First-principles data

## orthorhombic AgAl(001) (Pmmn), 9.4 Å film
PBEsol results
γ$_{surf}$: 1.50 J m-2

## monoclinic Ag$_4$Cu$_3$(001) (C2/m), 15.1 Å film
r2SCAN results
γ$_{surf}$: 1.06 J m-2

## GaGe2Sb (I-42d), (110) surface, 4.2 Å film
PBEsol results
γ$_{surf}$: 0.70 J m-2

## LaRhNiSnAs (P4/nmm), (100) surface, 6.4 Å film
vdW-DF-cx results
remark: doubtful: it includes the strain energy of another functional's geometry
γ$_{surf}$: 1.40 J m-2

## trigonal ordered Cs$_{0.5}$K$_{0.5}$ZnAs(11$\bar{2}$0) (P$\bar{3}$m1), 10.5 Å film
LDA results
remark: doubtful: it includes the strain energy of another functional's geometry
γ$_{surf}$: 0.50 J m-2

## orthorhombic ordered In$_{0.5}$Ga$_{0.5}$P(110) (Pmc2$_1$), 10.3 Å film
HSE06 results
γ$_{surf}$: 0.62 J m-2

## rhombohedral CoNiSi$_3$Ta(11$\bar{2}$0) (R3m), 5.8 Å film
LDA results
remark: doubtful: it includes the strain energy of another functional's geometry
γ$_{surf}$: 2.43 J m-2

## cubic CoCuTi$_2$(110) (Fm$\bar{3}$m), 4.2 Å film
vdW-DF3-opt2 results
remark: doubtful: it includes the strain energy of another functional's geometry
γ$_{surf}$: 1.84 J m-2

## tetragonal InRu$_4$Sc$_5$(110) (P4/mmm), 4.5 Å film
LDA results
remark: doubtful: it includes the strain energy of another functional's geometry
γ$_{surf}$: 1.96 J m-2

## CoNi4Al5 (C2/m), (110) surface, 7.6 Å film
PET-OMat-S (machine-learned potential) results
γ$_{surf}$: 1.86 J m-2

## SrCa2MgAu4 (R-3m), (10-10) surface, 4.3 Å film
r2SCAN+D3(BJ)-ATM results
remark: doubtful: it includes the strain energy of another functional's geometry
γ$_{surf}$: 0.85 J m-2

## orthorhombic AgCu$_6$(110) (Immm), 4.2 Å film
EAM (force field) results
γ$_{surf}$: 1.38 J m-2

## YZr4N4 (I4/m), (001) surface, 6.8 Å film
PBEsol results
γ$_{surf}$: 1.57 J m-2

## orthorhombic CuIrMg$_3$(100) (Cmcm), 4.4 Å film
r2SCAN results
γ$_{surf}$: 1.08 J m-2

## hexagonal In$_3$RhSc$_3$Sn$_2$(10$\bar{1}$0) (P$\bar{6}$2m), 12.7 Å film
r2SCAN results
γ$_{surf}$: 0.81 J m-2

## tetragonal Na$_4$Se$_4$Sn(001) (P$\bar{4}$2$_1$c), 14.5 Å film
rVV10 results
remark: doubtful: it includes the strain energy of another functional's geometry
γ$_{surf}$: 0.44 J m-2

## trigonal CoGePt(11$\bar{2}$0) (P3m1), 6.1 Å film
HSE12s results
remark: doubtful: it includes the strain energy of another functional's geometry
γ$_{surf}$: 0.58 J m-2

## orthorhombic MoTa$_3$(100) (Pmma), 9.2 Å film
LDA results
remark: doubtful: it includes the strain energy of another functional's geometry
γ$_{surf}$: 2.79 J m-2

## monoclinic Au$_4$Cu$_5$Zn(010) (C2/m), 5.8 Å film
PET-OMAD-S (machine-learned potential) results
γ$_{surf}$: 1.45 J m-2

## orthorhombic Cu$_2$Sr$_2$Zn(100) (Immm), 6.3 Å film
r2SCAN results
γ$_{surf}$: 0.75 J m-2

## orthorhombic ZnSe (zinc selenide) (Pmmn), (100) face, 8.0 Å film
PET-OMat-S+D3(BJ) (machine-learned potential) results
γ$_{surf}$: 0.46 J m-2
experimental value: ZnSe (F-43m): surface energy 0.6 J/m² ((110) face, fracture energy, fracture experiments)

## CsIrS2 (P63/mmc), (11-20) surface, 5.6 Å film
r2SCAN results
γ$_{surf}$: 0.71 J m-2

## orthorhombic BaH$_4$Mg(110) (Cmcm), 7.9 Å film
HISS results
remark: doubtful: it includes the strain energy of another functional's geometry
γ$_{surf}$: 0.57 J m-2

## Ag2CdSiSe2Te2 (Fmm2), (110) surface, 9.1 Å film
r2SCAN results
γ$_{surf}$: 0.40 J m-2